DFT results

[ωB97M-V//r²SCAN+rVV10] amorphous SiO₂ with 4.1×10¹⁴ OH/cm², reaction O-[C3H9Si]* + TiBr4 → O-TiBr3* + [C3H9Si]Br at a full inhibitor layer of (dimethylamino)trimethylsilane (bound by SiMe3(NMe2) + H* → SiC3H9* + C2H7N; 2.8 per nm²), less one molecule per cell,, lateral cell area: 1.45 nm² (remark: not checked against measurements; one patch of a glass that a learned potential made; the slab has a lower form): energy of the transition state with respect to the separated reactants = 1.19 eV, transition-state energy relative to the adsorbed state = 1.77 eV, adsorbed-product state energy with respect to the isolated reactants = -0.18 eV, ΔE, separated reactants → separated products = 0.04 eV
[rev-vdW-DF2//r²SCAN+rVV10] pristine (100) surface of TiN, reaction Ru(tmm)(CO)3 → Ru(tmm)(CO)2* + CO* (Ru(tmm)(CO)3 = tricarbonyl(trimethylenemethane)ruthenium) at a full inhibitor layer of isopropanol (bound by iPrOH → C3H7O* + ½ H2; 5.0 per nm²), lateral cell area: 1.78 nm² (remark: not checked against measurements): energy of the transition state with respect to the separated reactants = 2.03 eV, shift of the transition-state energy by the inhibitor, inhibited less uninhibited surface, each at its best site = 2.33 eV, adsorbed-product state energy with respect to the isolated reactants = 0.86 eV
[transition-state theory on optB88-vdW//r²SCAN+rVV10] amorphous HfO₂ with 6.7×10¹⁴ OH/cm², reaction O-H* + Hf(OiPr)4 → O-Hf(OiPr)3* + iPrOH (Hf(OiPr)4 = tetraisopropoxohafnium) at a full inhibitor layer of (dimethylamino)trimethylsilane (bound by SiMe3(NMe2) + H* → SiC3H9* + C2H7N; 2.5 per nm²), less one molecule per cell,, at a gas pressure of 10 Pa, in a 1.19 nm² simulation cell (remark: not checked against measurements; one patch of a glass that a learned potential made; with estimated vibrations): log10(k/s⁻¹) from the adsorbed state at 250 °C = 8.2